First-principles data

r2SCAN on HSE06 geometries predicts that Rh at an interstitial site in diamond cubic silicon (Fd-3m) (charge state 0, total spin 1/2, approximate point group C2v) (remark: sensitive to the k-mesh) has a total spin population on the Rh atoms of 0.39 electrons and a total spin population on the Si atoms of 0.61 electrons.